crystal & symmetry & theory & V_0 (RPA) [Å3/atom] \\
\hline
Si2O3NH & R3m & the RPA on the volume (on r2SCAN's orbitals) & 15.65 \\
Rb3TlI4 & R-3m & the RPA on the volume (on r2SCAN's orbitals) & 47.07 \\